scalar-relativistic r2SCAN run on pair of neutral Cu and Pt atoms in vacuum, spin treatment: unrestricted, state: lowest found finished: net number of unpaired spins (0.8 Å apart) = 1, net number of unpaired spins (0.9 Å apart) = 1, net number of unpaired spins (1 Å apart) = 1, net number of unpaired spins (1.1 Å apart) = 1, net number of unpaired spins (1.2 Å apart) = 1, net number of unpaired spins (1.3 Å apart) = 1
scalar-relativistic r2SCAN run on pair of neutral N and Ba atoms in vacuum, spin treatment: unrestricted, state: lowest found finished: net number of unpaired spins (0.5 Å apart) = 1, net number of unpaired spins (0.6 Å apart) = 1, net number of unpaired spins (0.7 Å apart) = 1, net number of unpaired spins (0.8 Å apart) = 1, net number of unpaired spins (0.9 Å apart) = 1, net number of unpaired spins (1 Å apart) = 1